Computed values

scandium aluminum oxide ScAlO$_{3}$ (P6$_{3}$cm)
functional: r2SCAN
energy of formation: -3.57 eV per atom